compound & space group & system & functional & remark & smallest-magnitude principal value of the ¹³C hyperfine tensor [MHz] & intermediate-magnitude principal value of the ¹³C hyperfine tensor [MHz] & principal ¹³C hyperfine coupling constant of largest magnitude [MHz] & core contribution to A_iso(¹³C) [MHz] \\
\hline
4H-SiC & - & Mg_Si–Al_Si, 4H polytype, charge 0, spin 3/2, on the hexagonal site of Si and the quasi-cubic site of Si, about Cs symmetry, nucleus: C with 3 Si at 1.86 to 1.87 Å and 1 Mg at 2.12 Å, 3.53 Å from the atom with the most spin & DFT-HSE06 & - & -1.21 & -2.24 & 43.5 & -18.4 \\
C & Fd-3m & V_C–V_C, charge -1, spin 1/2, about Cs symmetry, nucleus: C with 3 C at 1.49 to 1.51 Å, 3.04 Å from the atom with the most spin, mean of 2 alike & DFT-HSE06 & may be spin-contaminated & -156 & -157 & -326 & 64.4 \\